| Crystal | Case | Method | Remark | Result |
|---|---|---|---|---|
| pristine surface of amorphous InGaZnO$_4$ | C atom (bonded to 3 H and Zn) of intact adsorbed ZnMe2, 0.86 nm⁻² coverage | r2SCAN ΔSCF on r2SCAN+rVV10 geometries | not checked against measurements; one small patch, and a learned potential made the glass; at best metastable, as a reacted form is lower | core-level C 1s binding-energy shift (relative to C bonded to 3 H and Zn in gaseous ZnMe2) -0.44 eV; initial-state part of the C 1s shift (relative to C bonded to 3 H and Zn in gaseous ZnMe2) 0.73 eV; final-state (screening) part of the C 1s shift (relative to C bonded to 3 H and Zn in gaseous ZnMe2) -1.17 eV |
| amorphous SiO2 with 4.1 OH per nm² | reaction [C2H3O2]* + Ru(PhEt)(Et-chd) → [C2H3O2]Ru(PhEt)* + Et-chd (Ru(PhEt)(Et-chd) = (1-ethyl-1,4-cyclohexadiene)(ethylbenzene)ruthenium) at a full inhibitor layer of acetic acid (bound by AcOH + OH* → C2H3O2* + H2O; 3.4 per nm²), 1.45 nm² cell, gas at 10 Pa | transition-state theory on HSE06-D3(BJ)//r2SCAN+rVV10 | not checked against measurements; from a constrained structure, not a true saddle; one patch of a glass that a learned potential made; the products lie above the transition state; the slab has a lower form; with estimated vibrations | activation energy for reaction out of the adsorbed state from the Arrhenius equation at 250 °C 2.47 eV; log10(k/s⁻¹) from the adsorbed state at 250 °C -10.8; lg of the reactive collision probability at the surface at 250 °C -23.3 |
| vacuum-separated HfO$_2$ (001) slab containing 4 cation planes and constructed from the tetragonal structure (space group P42/nmc) | indexed with a = 3.6 Å, b = 3.6 Å, c = 5.2 Å, slab cell relaxed in plane, per-area values normalized to the as-cut area, no adsorbates | r2SCAN+rVV10 | not checked against measurements; the film left that phase as it relaxed, and what it became depends on the search | cation sublattice layer spacing L1–L2 (L1 at the surface, both faces averaged) 2.434 Å; cation sublattice layer spacing L2–L3 (L1 at the surface, both faces averaged) 2.750 Å |